{"formula": "AlFeMn2Ti2", "sg": "Cmcm, #63", "case": "(113) face", "xc": "r²SCAN", "surface energy σ [J/m2]": 2.1}
{"formula": "MgSc2WTe6", "sg": "P1", "xc": "r2SCAN+rVV10", "mass per unit volume [g/cc]": 6.30, "E_hull (compound itself excluded from the hull) [meV per atom]": 119, "cohesive energy E_c [eV/atom]": 4.21, "DOS at the Fermi level [per eV per atom]": 0.15}
{"formula": "CoS6TiW2", "sg": "P-62m, #189", "xc": "r2SCAN+rVV10", "E_form [eV/atom]": -0.9}
{"formula": "BaFe3LaO7", "sg": "P21, #4", "xc": "r2SCAN+U", "net magnetic moment μ [Bohr magnetons per atom]": 0.0}
{"formula": "InZr3F13", "sg": "P-3m1", "xc": "r2SCAN+rVV10", "mass per unit volume [g/cc]": 4.32, "E_hull (compound itself excluded from the hull) [meV per atom]": 47, "cohesive energy E_c [eV/atom]": 5.67}
{"formula": "ordered Rb0.75Li0.25BF4", "sg": "Pm, #6", "xc": "r²SCAN", "calculated energy band gap [eV]": 8.4}
{"formula": "B2Fe5Si", "sg": "I4/mcm, #140", "case": "(211) face", "xc": "GGA-PBEsol", "surface energy σ [J/m2]": 2.9}
{"formula": "GeH3N2NaO3Rb4", "sg": "P-1, #2", "xc": "r²SCAN", "mass per unit volume [g/cc]": 3.55, "E_hull (compound itself excluded from the hull) [meV per atom]": 12, "cohesive energy E_c [eV/atom]": 3.41}
{"formula": "NTi9", "sg": "R-3m, #166", "xc": "r²SCAN", "G [GPa]": 59, "modulus of elasticity in tension [GPa]": 155}
{"formula": "AlCuInTe4", "sg": "Pmma, #51", "xc": "r2SCAN+rVV10", "net magnetic moment μ [Bohr magnetons per atom]": 0.0}
{"formula": "BeCd2HgTe4", "sg": "Pc, #7", "xc": "r2SCAN+rVV10", "E_form [eV/atom]": -0.4}
{"formula": "LiN2OYZr", "sg": "R3m, #160", "xc": "evGW0", "calculated energy band gap [eV]": 3.4}